DFT results

Within PBEsol ΔSCF on r2SCAN+rVV10 geometries, a C atom (in C6H6N; bonded to H and 2 C; one of 5 alike) of the adsorbed product of the step OH* + aniline → NHPh* + H2O on hydroxylated anatase TiO2(001) at a terminal OH coverage of 4.7 nm⁻² (coverage 0.78 × 10¹⁴ cm⁻²) (remark: the real surface's full reconstruction is left out; the product may have lower forms) is found to have a core-level C 1s binding energy (from the vacuum level of the adsorbate-free surface, calibrated to one measured line) of 289.32 eV.
wz-AlN:Zn,W with 6.25% Zn and 2.08% W as percentages of all cation sites (zero pressure, one Al44Zn3WN48 SQS) was studied in r2SCAN+rVV10, where its static permittivity perpendicular to c (at fixed strain) equals 8.24 and its static permittivity along c (at fixed strain) equals 10.09.
Within LAK on r2SCAN geometries, a Zn atom (bonded to 4 O; 2.94 Å from the defect) at an O vacancy holding one H (charge -1; as H on metal; the missing O was bonded to 1 Ga and 3 Zn; nearest metals Zn at 1.5 Å, Zn at 1.6 Å, Zn at 1.8 Å, Zn at 2.0 Å and Zn at 3.3 Å) in amorphous Ga-Zn oxide (Ga:Zn = 1:2) (remark: such values missed their lab check; a learned potential made the glass; metals trap two of the electrons, and in HSE06 such forms are almost never as stable as charge +1) is found to have a quadrupole coupling C_Q of ⁶⁷Zn of 27.4 MHz.
Within ωB97X-D3(BJ), the reactant complex of the gas-phase reaction WCl5 + C6H5OH → W(OC6H5)Cl4 + HCl (doublet; second reactant: a molecular model of a phenolic hydroxyl; surface modeled: an oxidised carbon mask, or a resist) is found to have an entropy at 298 K and 1 bar relative to the separated reactants of -155.9 J/(mol K), a total Hirshfeld charge on the first reactant's atoms of -0.22 e and a net spin population on the first reactant's atoms of 1.00.